First-principles data

Within HSEsol, trigonal Cu2InAlO4 in P-3m1, trigonal (under biaxial strain of -1% in the (10-10) plane) is found to have a theoretical smallest direct gap of 3.378 eV. Within PET-MAD-S 1.6 (machine-learned potential), tetragonal Hg4S3Te in I-42m, tetragonal (under biaxial strain of +2.4% in the (001) plane) is found to have an energy relative to the unstrained cell of 3.346 meV/atom and a mean in-plane stress, positive in tension of 0.805 GPa. monoclinic Ga2AlN3 in Cm, monoclinic (under biaxial strain of +3% in the (100) plane) was studied in MACE-MPA-0 (machine-learned potential), where its volume equals 12 Å³/atom. A15 Nb3Ge in Pm-3n was studied in LDA, where its density of states within about 0.2 eV of the Fermi level equals 1.316 states/eV per atom. Within GGA-PBEsol, tetragonal AuBi3 in P4/mmm, tetragonal (under 3 GPa) is found to have a volume of 29 Å³/atom. A sheet of GeSSe was studied in HSE06@PBE (remark: doubtful), where its ionization potential equals 6.1 eV. Nb2TiWO8 in Cm (at 9 GPa) was studied in r²SCAN (remark: doubtful: the cells may differ in a second way, such as a distortion that only some of them made, so their differences needn't come from the stated change), where its volume equals 12 Å³/atom. tetragonal CaPbS2 in P4/mmm, tetragonal (keeping the CaPbSe2 lattice) was studied in GGA-PBE, where its theoretical band gap equals 1.1 eV. Within LDA, WC-type niobium nitride (uniaxially strained by -0.5% along [0001]) is found to have a lowest optical phonon at the zone centre (negative if imaginary) of 539.0 cm⁻¹. rock-salt SnTe in Fm-3m (-3% biaxial strain in the (001) plane) was studied in SevenNet-0 (machine-learned potential) (remark: without LO-TO splitting), where its highest zone-center phonon equals 58 cm-1. Measurements on unstrained SnTe (rock salt, Fm-3m) find a zone-centre TO phonon of 3.2 meV (4 K). cubic Au4PbBi in F-43m, cubic was studied in MACE-MPA-0 (machine-learned potential), where its formation energy equals -0.1 eV/atom. Within GGA-PBEsol, ThPb in R-3m is found to have a bulk modulus of 69 GPa.